ZnAg5Sb2 (space group Cm), close pair
functional: GGA-PBEsol
shortest Zn–Zn distance: 2.684 Å

ZnFe7 (space group Im-3m), far pair
functional: r²SCAN
shortest Zn–Zn distance: 4.976 Å

Li4Pt4ZnGa7 (space group Fd-3m), far pair
functional: GGA-PBEsol
shortest Zn–Zn distance: 5.273 Å